First-principles data

monoclinic hafnium oxide, C$_{O}$, charge-state-specific ground-state geometry
functional: DFT-r2SCAN
remark: the supercell may bias an open shell's anisotropy; not checked against measurements
lowest principal value of the elastic dipole (positive if it expands the crystal) (charge +1, Fermi level at the valence band top): 0.0 eV
middle principal value of the elastic dipole (positive if it expands the crystal) (charge +1, Fermi level at the valence band top): 3.0 eV
highest principal value of the elastic dipole (positive if it expands the crystal) (charge +1, Fermi level at the valence band top): 9.8 eV

3C-silicon carbide, V$_{C}$–B$_{C}$ pair, charge-state-specific ground-state geometry
functional: DFT-r2SCAN
remark: not checked against measurements
lowest principal value of the elastic dipole (positive if it expands the crystal) (charge -1, Fermi level at the valence band top): -5.5 eV
middle principal value of the elastic dipole (positive if it expands the crystal) (charge -1, Fermi level at the valence band top): -3.0 eV
highest principal value of the elastic dipole (positive if it expands the crystal) (charge -1, Fermi level at the valence band top): 20.7 eV